DFT results

Within DFT-LDA, a 2D form of rhombohedral cadmium(II) chloride (R-3m) (5L) is found to have an ionization potential of 8.07 eV.